First-principles data

[r²SCAN with spin–orbit coupling] C12H19NOZn (space group P-1): magnitude of the valence-band spin splitting = 0.00 meV, spin-splitting coefficient αVB = 0.00 eV Å, spin splitting of the conduction band = 0.00 meV, coefficient α of the linear-in-k spin splitting in the conduction band = 0.00 eV Å
[HSE06] Na3Fe2SnO6 (space group C2): calculated Eg = 1.9 eV
[r2SCAN] Ba2Sc2O5 (space group C2/c): elastic tensor component C11 = 127 GPa, elastic tensor component C12 = 63.2 GPa, elastic tensor component C13 = 73.1 GPa, elastic tensor component C22 = 67.4 GPa, elastic tensor component C23 = 50.4 GPa, elastic tensor component C33 = 89.1 GPa
[r²SCAN+U+rVV10] Tl2Cu3(AsF6)F6 (space group R-3m): formation energy = -2.0 eV per atom